zincblende HgSe [F-43m, #216], (110) surface, slab thickness = 20.0 Å by LAK => E_vac − E_CBM 5.31 eV
Zr4CAs4 [I4/mmm], (100) surface, 9.3 Å film by DFT-PBEsol => E_vac − E_CBM 4.20 eV
GeSSe [P3m1, #156], free-standing 2D crystal, 1 ML by PBEsol+D3 (remark: doubtful) => E_vac − E_CBM 5.87 eV
BiTaTe4 [Pmn2_1, #31], (100) surface, slab thickness = 7.7 Å by DFT-PBE => E_vac − E_CBM 4.26 eV
SiO2 [I41/amd], (100) surface, 3.5 Å film by DFT-PBEsol => E_vac − E_CBM 3.18 eV [experiment: SiO2 (amorphous): electron affinity 0.9 eV (298 K)]
rock-salt NaCl [Fm-3m], (110) surface, 5.9 Å film by PBE+D3 => E_vac − E_CBM 2.04 eV [experiment: NaCl (rock salt, Fm-3m): electron affinity 0.5 eV (single crystal, from lowering of Na work function at Na colloids in NaCl, photoconductivity versus photoemission threshold)]
ZrSSe, sheet by DFT-PBEsol => E_vac − E_CBM 5.37 eV
ilmenite NaO3Sb [R-3, #148], (10-11) surface, slab thickness = 13.5 Å by PBE0@PBE => E_vac − E_CBM 3.88 eV
HgMgTe3Zn [P3m1, #156], (11-20) surface, slab thickness = 4.5 Å by DFT-HSE06 => E_vac − E_CBM 3.05 eV
ordered In0.5Ga0.25Al0.25P [Cm, #8], (010) surface, slab thickness = 6.0 Å by DFT-PBEsol => E_vac − E_CBM 4.50 eV
ordered Hg0.5Zn0.5Te [R3m, #160], (11-20) surface, slab thickness = 8.9 Å by DFT-PBEsol => E_vac − E_CBM 3.98 eV
CsCuO [Cmcm, #63], (100) surface, slab thickness = 5.9 Å by DFT-PBEsol => E_vac − E_CBM 1.20 eV
vacancy-ordered double perovskite Cl6Rb2Sn, (111) surface, slab thickness = 11.7 Å by DFT-PBEsol => E_vac − E_CBM 4.23 eV
AlNaSSe [R3m, #160], (11-20) surface, slab thickness = 16.2 Å by DFT-PBE => E_vac − E_CBM 2.93 eV
ordered HfNCl0.5Br0.5 [R3m, #160], free-standing 2D crystal, 2L by DFT (LDA) (remark: doubtful) => E_vac − E_CBM 4.20 eV
InSbSeTe2, neutral tellurium antisite on the selenium site in a sheet, 35-atom supercell by DFT-HSE06 (remark: doubtful) => E_vac − E_CBM 4.19 eV
Ge3SiSn2 [P3m1, #156], (11-20) surface, H-terminated 8.4 Å slab by DFT-PBEsol => E_vac − E_CBM 3.62 eV
BiSbSeTe2 [Cm, #8], (010) surface, slab thickness = 8.5 Å by TPSS => E_vac − E_CBM 4.17 eV
hexagonal GaP, (10-10) surface, slab thickness = 13.3 Å by HSE06@PBE => E_vac − E_CBM 3.61 eV [experiment: GaP (cubic, F-43m): electron affinity 3.8 eV]
TiO2(B) [C2/m], (001) surface, 12.5 Å film by DFT-PBEsol => E_vac − E_CBM 4.41 eV [experiment: TiO2 (rutile, P42/mnm): electron affinity 3.9 eV (approximate)]
4H-CSi, (10-10) surface, H-terminated 8.0 Å slab by PBE0@PBE => E_vac − E_CBM 1.58 eV
Cd3SeTe2 [Imm2, #44], (010) surface, slab thickness = 20.2 Å by LAK => E_vac − E_CBM 4.10 eV
cassiterite (O2Sn), (110) surface, slab thickness = 10.1 Å by DFT-r2SCAN => E_vac − E_CBM 6.31 eV [experiment: O2Sn (P42/mnm): electron affinity 4.8 eV]
WSeTe [P63mc], sheet, 3 layers by HSE03 (remark: doubtful) => E_vac − E_CBM 3.23 eV
berndtite (S2Sn) [P-3m1, #164], free-standing 2D crystal, 1 ML by revTPSS => E_vac − E_CBM 5.15 eV [experiment: S2Sn (P-3m1): electron affinity 4.16 eV (single crystal, 300 K, slight surface contamination, possible band bending, XPS and IPES)]
PtSSe3Sn [Pm, #6], free-standing 2D crystal, 4L by DFT-PBEsol (remark: doubtful) => E_vac − E_CBM 4.58 eV
vacancy-ordered double perovskite Cl6Cs2Sn, (110) surface, slab thickness = 14.6 Å by HSE06@PBE => E_vac − E_CBM 4.17 eV
Ca2SbCl [P3m1], (11-20) surface, 9.2 Å film by DFT-PBEsol => E_vac − E_CBM 2.80 eV
Ca2ClN [P-3m1, #164], (11-20) surface, slab thickness = 3.6 Å by DFT-PBEsol => E_vac − E_CBM 0.69 eV
In2Ga3P5 [Imm2], (100) surface, 6.0 Å film by PBE+D3(BJ) => E_vac − E_CBM 4.68 eV
AlGa5N6 [P31m, #157], (10-10) surface, slab thickness = 4.8 Å by DFT-PBEsol => E_vac − E_CBM 4.21 eV
ordered Sn0.5Ge0.5O2 [P-42_1m, #113], (100) surface, slab thickness = 4.6 Å by DFT-PBE => E_vac − E_CBM 5.70 eV